Calculated properties

| Formula | Case | Functional | Remark | Result |
|---|---|---|---|---|
| amorphous SiO2 with 4.1 OH/nm² | reaction [CH3O3S]* + Ru(tmm)(CO)3 → [CH3O3S]Ru(tmm)(CO)2* + CO (Ru(tmm)(CO)3 = tricarbonyl(trimethylenemethane)ruthenium) at a full inhibitor layer of methanesulfonic acid (bound by MeSO3H + OH* → CH3SO3* + H2O; 3.4 per nm²), 1.45 nm² periodic slab, gas held at 10 Pa | transition-state theory on HSE06-D3(BJ)//r²SCAN+rVV10 | not checked against measurements; from a constrained structure, not a true saddle; one patch of a glass that a learned potential made; the slab has a lower form; with estimated vibrations | Arrhenius activation energy Ea with the adsorbed state as initial state, T = 250 °C 2.41 eV; log10 of the rate constant from the adsorbed state in s⁻¹ at 250 °C -11.3; log10(k_−1/s⁻¹) for the reverse step at 250 °C 8.0; log10 of the reactive sticking probability at 250 °C -23.3 |
| bare ruthenium(0001) | reaction HfCp(NMe2)3 → C11H22HfN3* + H* (by C-H scission; HfCp(NMe2)3 = (cyclopentadienyl)tris(dimethylamido)hafnium) at a full inhibitor layer of 1,3-dimethylimidazol-2-ylidene (bound by IMe → C5H7N2* + ½ H2; 3.8 per nm²), 1.57 nm² periodic slab, gas held at 10 Pa | transition-state theory on optB88-vdW//r²SCAN+rVV10 | not checked against measurements; from a constrained structure, not a true saddle; with estimated vibrations | Arrhenius activation energy Ea with the adsorbed state as initial state, T = 250 °C 3.85 eV; log10 of the rate constant from the adsorbed state in s⁻¹ at 250 °C -28.7; log10 of the reactive sticking probability at 250 °C -40.6 |